DFT results

triclinic K2ZnSb(SH)S3 (space group P-1, #2), neutral zinc vacancy, Zn-rich
functional: r²SCAN
ΔEf: 3.12 eV

monoclinic Gd16Cu15BO48 (space group C2/m, #12)
functional: r²SCAN
remark: the magnetic order is undecided
site magnetic moment (max.): 6.89 μB
magnetization: 0.73 T
magnitude of the spin polarisation of the Fermi-level density of states: 27 %